formula  symmetry  functional  result
BaAu2SiSe3S  P1  DFT-HSE06  calculated smallest direct gap 1.72 eV; calculated electronic band gap Eg with SOC included 1.41 eV; calculated direct gap Eg,dir with spin-orbit coupling included 1.68 eV
Tm6BiO12  R-3  DFT-r2SCAN  net spin magnetic moment with spin-orbit coupling, excluding 4f moments 0.99 μB per formula unit
K2MgPt2O6 (potassium magnesium platinum oxide)  C2/m  DFT-r2SCAN  shear elastic modulus 48.2 GPa; Young's modulus 123 GPa; Poisson's coefficient ν 0.28; ρ 6.46 g/cm³; B 89.4 GPa; universal anisotropy factor AU 1.4
MgHfMoO6  P42nm  DFT-r2SCAN  shear elastic modulus 88.6 GPa; Young's modulus 228 GPa; Poisson's coefficient ν 0.28; ρ 6.35 g/cm³; B 174 GPa; universal anisotropy factor AU 1.4
MnCrNbTe4 (manganese chromium niobium telluride)  Cm  DFT-r2SCAN  elastic constant C44 33.8 GPa; elastic constant C55 24.5 GPa; elastic constant C66 22.2 GPa; elastic constant C15 -8.0 GPa; elastic constant C25 6.8 GPa; elastic constant C35 5.9 GPa
SrNi2Sb2 (strontium nickel antimonide)  I4/mmm  DFT-r2SCAN  daylight transmittance of a 10 nm film 41 %; width of the energy range where the principal components of Re ε differ in sign 0.00 eV; average interband ε₂ between 800 and 2500 nm 15
intermetallic La5Cu2Ga3Al15  I4mm  DFT-r2SCAN  DOS at EF 0.47 per eV per atom
Cs2UI4Br2  P-1  r2SCAN+U shifted to the HSE06 gap  calculated absorption threshold measured from the band-gap energy 0.29 eV; lowest photon energy with direct absorption coefficient α_dir ≥ 10 μm⁻¹ 4.40 eV; absorption coefficient at 589 nm from direct transitions 0.00 per μm; limiting efficiency of a 0.5-micrometre-thick solar cell based on the direct absorption spectrum 6.5 %